MnCoNi5Al3 in R3m | r²SCAN | B_0: 170 GPa
rhombohedral Sc3HfIrPt3BiSb3 in #160 | r²SCAN | B_0: 128 GPa
monoclinic Pd2Pt2In in #15 | r²SCAN | B_0: 194 GPa
orthorhombic Li2CaB6Te2 in #41 | r²SCAN+rVV10 | B_0: 42 GPa